Calculated properties

orthorhombic CaSbO2I in Cmcm was studied in r2SCAN meta-GGA, where its V/N equals 20.6 Å^3/atom.
Within r²SCAN+rVV10, monoclinic C18H10Br2N2O4 in P21/c is found to have a principal EFG component Vzz at the N site of -8.24 ×10²¹ V/m², an EFG asymmetry parameter η at the N site of 0.31, an unsigned quadrupole coupling constant (QCC) of N of 4.07 MHz, a highest-frequency N NQR line of 3.37 MHz, a principal EFG component Vzz at the Br site of 79.0 ×10²¹ V/m² and an EFG asymmetry parameter η at the Br site of 0.13.
Within r2SCAN meta-GGA, RbRa4F10 in I4/mmm is found to have a N_6d(EF) of Ra in states/(eV·Ra atom) of 0.031 and a N_2p(EF) of F in states/(eV·F atom) of 1.32.
orthorhombic SnGa2Ta5 in Fmmm was studied in r2SCAN meta-GGA, where its N_5d(EF) of Ta in states/(eV·Ta atom) equals 0.84, its N_4s(EF) of Ga in states/(eV·Ga atom) equals 0.014, its N_4p(EF) of Ga in states/(eV·Ga atom) equals 0.14, its N_5s(EF) of Sn in states/(eV·Sn atom) equals 0.023 and its N_5p(EF) of Sn in states/(eV·Sn atom) equals 0.11.
Within r²SCAN+rVV10, monoclinic GeS2O8 in C2/m is found to have an electron mass 18° off the c-axis of 0.53 m0, an electron effective mass m* along a direction tilted 18° from the reciprocal axis a* of 1.1 m0 and an electron effective mass along the b axis of 1.6 m0.
Within r2SCAN meta-GGA, tetragonal AlInAg2Pd2Hf2 in P-4m2 is found to have a D(EF) of 0.36 per eV per atom.
rhombohedral TaNbP3O12 in R3c was studied in r2SCAN meta-GGA, where its cohesive energy per atom with spin-orbit coupling (SOC) equals 6.06 eV per atom.
orthorhombic Pt6NiCr2 in Fmmm was studied in r2SCAN meta-GGA (remark: metallic, and in good metals electrons carry most of the heat), where its bulk-to-shear modulus ratio equals 2.24, its vl equals 4.61 km s⁻¹, its shear-wave speed cs equals 2.44 km s⁻¹, its average speed of sound equals 2.73 km s⁻¹, its Debye temperature equals 334 K and its minimum lattice thermal conductivity κ_min equals 0.90 W/(m·K).
Within r2SCAN meta-GGA, MoRhCu in Imm2 is found to have a reflectivity (450 nm) of 59 %, a reflectivity (550 nm) of 60 %, a reflectivity (633 nm) of 57 % and a reflectivity (650 nm) of 58 %.
tetragonal Ga3Pt4CaBa2 in P-4m2 was studied in r2SCAN meta-GGA, where its L* equals 75, its a* coordinate in CIELAB color space equals 2, its b* value equals 12 and its C* (CIELAB color) equals 12.
orthorhombic CdHg2Se2S in Cmc21 was studied in r²SCAN+rVV10, where its elastic tensor component C44 equals 11.3 GPa, its elastic tensor component C55 equals 10.8 GPa and its elastic tensor component C66 equals 12.0 GPa.
La2Pt4P3 in I-4m2 was studied in r2SCAN meta-GGA, where its V/N equals 18.9 Å^3/atom.